Compound  Symmetry  Case  Functional  Remark  Surface energy [J/m²]
Cd2HgSeTe2  Cmc21  (010) surface, 11.7 Å film  PBEsol+D3  doubtful: it includes the strain energy of another functional's geometry  0.4